famatinite Cu3SbS4 [I-42m], (110) surface, ending in half a plane of S over CuSbS2 by r²SCAN → E_vac − E_F 5.3 eV
ordered Ga₀.₂₅Al₀.₇₅N [P4̄3m, No. 215], magnesium atom occupying an aluminum lattice site (Mg_Al), in the growth limit that most favours this defect by r²SCAN with HSE06 band edges (remark: further charges may be stable) → energy of defect formation with the Fermi level at the gap centre 1.01 eV